First-principles data

InGaZnO4 (amorphous, quench rate = 270 K/ps), Zn atom (bonded to 3 O; to 4 O without the defect; 2.33 Å from the defect) at an O vacancy (charge +2; the missing O was bonded to 1 In, 1 Ga and 2 Zn; nearest metals Zn at 1.6 Å, In at 2.3 Å, Zn at 2.3 Å, Ga at 2.7 Å and In at 3.4 Å) / HSE06 on r2SCAN geometries (remark: such values missed their lab check; a learned potential made the glass) / ⁶⁷Zn quadrupolar coupling constant C_Q: 56.2 MHz